DFT results

crystal; space group; theory; remark; average Ag-site bond length (12 nearest neighbors) [Å]
monoclinic Nb3W3Co6Ag; Cm; PBEsol; -; 2.654
monoclinic Fe3Pt2Pd3Ag4; P2/m; PBEsol; not the ground state; 2.760